{"compound": "RbHS", "space_group": "P21/m", "method": "DFT-PBEsol", "Rb-site bond length averaged over the 10 nearest neighbours [angstrom]": 3.316}